bixbyite-type Pm2O3: theory against experiment

### Density
| source | value | notes |
|---|---|---|
| experiment | 6.765 g/cm³ | cubic |
| experiment | 6.85 g/cm³ | C-form (cubic) |
| r2SCAN | 6.68 g/cm³ | calculated |
| r2SCAN+rVV10 | 6.74 g/cm³ | calculated |